Within DD-PBE0 on HSE06 geometries, the (Al_In + Mo_In) complex in bixbyite diindium trioxide (charge +2, spin 1/2, on the In site with 6 O at a mean 2.18 Å and the In site with 6 O at a mean 2.19 Å, about C1 symmetry, nucleus: In with 6 O at 2.11 to 2.28 Å, 3.38 Å from the atom with the most spin) is found to have an e²Qq/h of ¹¹⁵In of 139 MHz and an integrated spin magnetization in the atom's Voronoi volume of 0.011 electrons.